First-principles data

With DFT-r2SCAN, we obtain for an In atom (bonded to 6 O; 3.48 Å from the defect) at an O vacancy (charge +2; the missing O was bonded to 1 In, 1 Ga and 1 Zn; nearest metals Ga at 2.1 Å, In at 2.5 Å, Zn at 2.5 Å, In at 3.3 Å and Ga at 3.4 Å) in low-density non-crystalline InGaZnO4 (mass density 4.75 g/cm³) (remark: such values missed their lab check, which had only other elements; a learned potential made the glass) a ¹¹⁵In NMR quadrupolar coupling parameter C_Q of -141 MHz and a η_Q of 0.34.